Calculated properties

amorphous InGaZnO$_{4}$ with a low mass density of 4.75 g cm⁻³, In atom (bonded to 5 O; 3.54 Å from the defect) at interstitial H (charge -1; as H on metal; nearest metals Ga at 1.5 Å, In at 3.0 Å, Ga at 3.2 Å, Ga at 3.4 Å and Ga at 3.5 Å) by DFT (r2SCAN) (remark: not checked against measurements; a learned potential made the glass; usually not the lowest form at this charge; without the cell's charged background, about 0.2 eV higher per unit of positive charge; with the core hole its sign may differ) → initial-state In 1s binding energy relative to the average for indium in the defect-free film -0.57 eV, In 1s binding energy shift without final-state effects, relative to the same atom in the absence of the defect -0.01 eV
amorphous In-Ga-Zn oxide (In:Ga:Zn = 2:2:1), O atom (bonded to 1 In, 2 Ga and 1 Zn at 1.94 to 2.36 Å), defect-free, quenched sample 4 by HSE06 on r²SCAN geometries (remark: such values missed their lab check; a learned potential made the glass) → ¹⁷O QCC (C_Q) 3.64 MHz
O-vacancy defect near the interface of an amorphous SiO$_{2}$ film on amorphous InGaZnO$_{4}$ (model #2), at a depth of 0.5 Å in amorphous SiO$_{2}$ from interface 2, with 1 Si and 2 Zn nearest neighbors, E$_{F}$ = E$_{VBM}$ of a-InGaZnO$_{4}$, relative to molecular O$_{2}$ by hybrid DFT (HSE06) (remark: one site in one model; not checked against measurements) → E$_{f}$ (q = +1) 2.58 eV
isolated W adatom on Ta(110) whose top layer contains In at a fraction of 1/4 by r²SCAN+rVV10 (remark: the added element's arrangement is assumed) → nearest-neighbor Ta distance at the lowest-energy site 2.51 Å, Δz from the clean surface's topmost atom, at the most stable binding site 1.27 Å, atoms-in-molecules (AIM) charge at the lowest-energy site -0.57 e, absolute Hirshfeld spin moment of the adatom at its most stable site 0.00 μ_B